Computed values

[r²SCAN] wurtzite aluminum nitride, scandium–zirconium complex (Sc_Al–Zr_Al), ground-state configuration in each charge state (remark: its two charges lie on unlike sites or axes; not checked against measurements): (+/0) level relative to the valence band maximum = 3.75 eV, pressure derivative of the (+1/0) level position above the valence-band maximum = 11 meV/GPa, d[EC − ε(+1/0)]/dP = 31 meV/GPa